Computed values

According to vdW-DF2, Pd₃Ni₃Ag₂AuIn₆ (#146) (remark: doubtful: it includes the strain energy of another functional's geometry) has a formation energy of 0.02 eV per atom.